Simulation summary

crystal; symmetry; system; method; remark; substitution energy [eV]
Pb3S2Se; P-1; P dopant on a S site (site 3 of 3), substituted fraction x = 1/12; DFT (PBEsol); doubtful; 1.60
PdSeS; P2_1/c; N dopant on a S site, substituted fraction x = 1/8; SevenNet-l3i5 (machine-learned potential); doubtful: it includes the strain energy of another functional's geometry; 2.14
Ge6Si; Cm; B dopant on a Si site (site 2 of 2), substituted fraction x = 1/6; DFT (PBE); doubtful; 0.96
Ge3Si; P3m1; Al substituting for Ge (site 6 of 9), 1 in 27; DFT (PBEsol); -; 0.46